interfacial As-vacancy–2H complex at the Al2O3/In0.5Ga0.5As(001) interface with As termination, in the In0.5Ga0.5As, 1.1 Å away from interface 1 with Al2O3, top (001) face, arsenic termination | HSE (remark: one site in one model; the passivant doesn't stay bonded at the defect; its depth differs with its charge) | net spin moment (charge state +3): 0.00 μB
O-site C with added H close to the a-SiO2/a-InGaZnO4 interface, at a depth of 1.7 Å in amorphous InGaZnO4 from interface 1 | HSE (remark: one site in one model) | net spin moment (charge state +2): 1 μB | largest Hirshfeld spin of one atom, on C (charge state +2): 0.52 μB